Formula; Symmetry; System; Theory; Remark; Conduction band minimum below the vacuum level [eV]; expt.
BaAg2S2; P-3m1; (11-20) surface plane, 8.8 Å thick film; PBE; -; 3.01; -
chalcopyrite CuGaSe2; I-42d; (110) surface, 4.0 Å film; PW91; -; 3.53; CuGaSe2 (I-42d): electron affinity = 4 eV
rock-salt barium sulfide; Fm-3m; (110) surface plane, 11.4 Å thick film; PBE; -; 2.05; BaS (cubic, Fm-3m): electron affinity = 0.84 eV (800 K)
B3NP2; Imm2; (100) surface plane, 6.0 Å thick film; r2SCAN; -; 4.52; -
titanium dioxide-II; -; (010) surface plane, 11.0 Å thick film; SCAN; -; 4.50; TiO2 (rutile, P42/mnm): electron affinity = 4 eV
InGaSe2; P-3m1; sheet, 1-layer; HSE06@PBE; doubtful; 4.15; -
InGaSb2; P3m1; (11-20) surface plane, 4.5 Å thick film; RPBE; -; 3.60; -
rock-salt rubidium fluoride; Fm-3m; (001) surface plane, 11.5 Å thick film; PBEsol; -; 0.74; -